First-principles data

α-cristobalite SiO2(101) with a surface fluorine density of 4.9 nm⁻², etch step (*O)3SiF + HCl(g) → (*O)2SiClF + *OH (HCl breaking the Si-O back bond), 1.63 nm² surface cell by r2SCAN+rVV10 (remark: this method missed its lab check on barriers) -> energy barrier from the adsorbed reactants to the transition state 1.46 eV, relative TS energy (separated reactants = 0) 1.25 eV, backward barrier 0.52 eV, overall energy barrier (largest rise from any state to a later one) 1.46 eV